| compound | symmetry | case | method | surface formation energy [J m⁻²] |
|---|---|---|---|---|
| CdAs2O6 | P-31m | (10-11) surface | r²SCAN+rVV10 | 1.10 |